ZrSnS3Se (space group No. 44), neutral selenium vacancy (V_Se), 24-atom simulation cell by DFT (r2SCAN) → average displacement of first-nearest-neighbor atoms away from the defect site 0.308 angstrom, largest displacement of a host atom 0.382 angstrom